According to DFT-r2SCAN, SrScN2 [R-3m, no. 166] has a net moment of 0.24 μB per atom. At the r2SCAN+rVV10 level, Na4InBr5 [I4/mmm, no. 139] shows a net moment of 0.00 μB per atom. According to DFT-r2SCAN, Li2PdH4 [I4/mmm, no. 139] has a net moment of 0.00 μB per atom. At the r2SCAN+rVV10 level, Na2CS3 [C2/c] shows a net moment of 0.00 μB per atom. At the r2SCAN+rVV10 level, RbNbCl6 [F-43m, no. 216] shows a net moment of 0.00 μB per atom. At the DFT-r2SCAN level, Na11Li2Bi [P4/mmm, no. 123] shows a net moment of 0.00 μB per atom. According to DFT-r2SCAN, Li2SiS3 [Cmc2_1, no. 36] has a net moment of 0.00 μB per atom. According to DFT-r2SCAN, NiAuCrS3 [P3m1, no. 156] has a net moment of 0.00 μB per atom. At the DFT-r2SCAN level, RaBaPt2 [Amm2, no. 38] shows a net moment of 0.00 μB per atom. At the r2SCAN+rVV10 level, CsSr(N3)Cl2 [Pm, no. 6] shows a net moment of 0.00 μB per atom. At the DFT-PBEsol level, MgRhGeH [P4/nmm] shows a net moment of 0.00 μB per atom. At the DFT-r2SCAN level, LiLaSbH [P3m1, no. 156] shows a net moment of 0.00 μB per atom. At the DFT-HSE06 level, Cs2CuTiCl6 [I4/mmm, no. 139] shows a net moment of 0.10 μB per atom. At the r2SCAN+rVV10 level, Bi(BF4)F2 [P2_1, no. 4] shows a net moment of 0.00 μB per atom. At the r2SCAN+rVV10 level, ordered HgTaSe0.5S1.5 [Pc, no. 7] (remark: the magnetic order is undecided) shows a net moment of 0.04 μB per atom. According to DFT-r2SCAN, Pt(CN)2 [Cm, no. 8] has a net moment of 0.00 μB per atom.